{"compound": "InTa3", "space_group": "Pm-3n", "method": "PBEsol", "DOS near EF (about ±0.4 eV) [states/eV per atom]": 1.208, "elastic tensor component C11 [GPa]": 296.4, "elastic tensor component C12 [GPa]": 127.1, "elastic tensor component C44 [GPa]": -4.49, "maximum zone-centre vibrational frequency of the computational cell [1/cm]": 206.3}
{"compound": "CuBSSe", "space_group": "Cc", "system": "(010) facet, slab thickness = 3.6 Å", "method": "HISS", "E_vac − E_VBM [eV]": 6.71}
{"compound": "MoW4S6Te4", "system": "free-standing 2D crystal", "method": "r²SCAN", "remark": "doubtful", "electron affinity [eV]": 3.57}
{"compound": "In4CaSr2O9", "space_group": "R32", "method": "SevenNet-0+D3(BJ) (machine-learned potential)", "bulk elastic modulus [GPa]": 123}
{"compound": "Sn4Ni3", "space_group": "R-3m", "system": "V_Ni^{0} (next to 2 Ni and 6 Sn), periodic cell with 28 atoms", "method": "vdW-DF3-opt2", "DOS near EF (about ±0.4 eV) [states/eV per atom]": 0.426}
{"compound": "FeTiSi", "space_group": "Pnma", "system": "(010) facet, slab thickness = 3.9 Å", "method": "PBEsol", "average nearest-neighbor distance ⟨dNN⟩ [angstrom]": 2.310, "slab thickness between the outermost nuclei [angstrom]": 2.060, "smallest interatomic separation [angstrom]": 2.282}
{"compound": "Bi2SSe2", "space_group": "Pnma", "system": "(010) surface, 8.1 Å film", "method": "HSE06", "surface energy per unit area [J/m²]": 0.23}
{"compound": "Sr3LaTaAl3O12", "space_group": "Amm2", "system": "neutral Sr vacancy (site 1 of 2), 40-atom cell", "method": "HSE06", "DOS near EF (about ±0.4 eV) [states/eV per atom]": 0.385}
{"compound": "SnHgAg2S3Te", "space_group": "Cm", "system": "(010) facet, slab thickness = 4.1 Å", "method": "PBEsol", "E_vac − E_VBM [eV]": 5.88}
{"compound": "Al2Ga2In2P3Sb2As", "space_group": "P1", "method": "r²SCAN", "average distance d_avg from Ga to the 4 nearest atoms [angstrom]": 2.499}
{"compound": "Bi2AcLi2K", "space_group": "P-3m1", "system": "Zn_Li, 1 in every 8 substituted", "method": "PBEsol", "substitution energy E_sub [eV]": 0.96}
{"compound": "CrHfSi", "space_group": "Pnma", "method": "PBEsol", "DOS near EF (about ±0.4 eV) [states/eV per atom]": 0.702}
{"compound": "InGeTe", "space_group": "R-3m", "system": "free-standing 2D crystal, 1L nanosheet", "method": "optB86b-vdW", "remark": "doubtful: it includes the strain energy of another functional's geometry", "enthalpy of formation [eV atom⁻¹]": -0.10}
{"compound": "Sc3GaO", "space_group": "P63/mmc", "system": "Sn substituting for Ga, 1 in 6", "method": "r²SCAN+SOC", "DOS near EF (about ±0.4 eV) [states/eV per atom]": 0.778}
{"compound": "Al2CuSc3", "space_group": "P4/mmm", "method": "r²SCAN", "bulk elastic modulus [GPa]": 86}
{"compound": "Pd6Cu2Co", "space_group": "Immm", "method": "PBEsol", "calculated density [g/cm^3]": 11.22, "average nearest-neighbor distance ⟨dNN⟩ [angstrom]": 2.635, "unit-cell parameter a [angstrom]": 3.685, "unit-cell parameter b [angstrom]": 8.116, "unit-cell parameter c [angstrom]": 8.165, "average distance d_avg from Pd to the 12 nearest atoms [angstrom]": 2.682}
{"compound": "Zr12O3N", "space_group": "P312", "method": "vdW-DF3-opt1", "volume [A^3/atom]": 17.6}
{"compound": "V2Ir3Al", "space_group": "P4/mmm", "system": "(110) surface, 3.9 Å film", "method": "r²SCAN", "DOS near EF (about ±0.2 eV) [states/eV per atom]": 1.037}
{"compound": "Cu5Pd6Ge", "space_group": "Immm", "system": "Pd_Cu^{0} (next to 6 Cu and 8 Pd), 24-atom supercell, elemental reference states", "method": "PET-OMat-S (machine-learned potential)", "E_f [eV]": 0.33}
{"compound": "PbFCl-type NdSF", "system": "(001) facet, slab thickness = 13.6 Å", "method": "SevenNet-l3i5 (machine-learned potential)", "surface energy per unit area [J/m²]": 0.50}
{"compound": "PdY2Ge", "space_group": "P2_1/m", "system": "(110) facet, slab thickness = 10.0 Å", "method": "r²SCAN", "surface energy per unit area [J/m²]": 1.61}
{"compound": "AlCuSc2", "space_group": "P4/mmm", "system": "Zr_Sc, doped with 12.5% zirconium", "method": "HSE06", "DOS near EF (about ±0.4 eV) [states/eV per atom]": 0.500}
{"compound": "NiEr2BaO5", "space_group": "Immm", "system": "(100) facet, slab thickness = 5.5 Å", "method": "PBEsol", "remark": "doubtful", "average nearest-neighbor distance ⟨dNN⟩ [angstrom]": 2.158, "slab thickness between the outermost nuclei [angstrom]": 4.251, "smallest interatomic separation [angstrom]": 1.855}
{"compound": "BiCu4Ag", "space_group": "F-43m", "system": "Mg_Ag, 1 in every 4 substituted", "method": "PBEsol", "substitution energy E_sub [eV]": -0.76}
{"compound": "Hg2Zn2Se3Te", "space_group": "P-4m2", "system": "neutral Se-on-Te antisite, 32-atom cell, from the pure elements", "method": "r²SCAN+D4", "E_f [eV]": -0.28}
{"compound": "NiNbTa", "space_group": "Fddd", "system": "(100) facet, slab thickness = 3.8 Å", "method": "r²SCAN", "remark": "doubtful: the average over energy may be far from the value at the Fermi level itself, and can even change the other way", "DOS near EF (about ±0.2 eV) [states/eV per atom]": 1.194}
{"compound": "RuZnSn4", "space_group": "I4/mcm", "system": "neutral Sn-on-Zn antisite, 24-atom cell, from the pure elements", "method": "r²SCAN", "E_f [eV]": 1.70}
{"compound": "Mo2V3TiHf", "space_group": "C2/m", "method": "HSE06", "volume [A^3/atom]": 15.4}
{"compound": "NdP5", "space_group": "P2_1/m", "method": "HISS", "total magnetic moment per atom [Bohr magnetons per atom]": 0.50}
{"compound": "Ag2BaSiSe2Te2", "space_group": "Fmm2", "method": "MACE-MPA-0 (machine-learned potential)", "enthalpy of formation [eV atom⁻¹]": -0.65}
{"compound": "TiW", "space_group": "Cmme", "method": "r²SCAN", "volume [A^3/atom]": 16.4}
{"compound": "VNbHf2N4", "space_group": "Cm", "system": "(010) facet, slab thickness = 6.2 Å", "method": "r²SCAN", "surface energy per unit area [J/m²]": 2.68}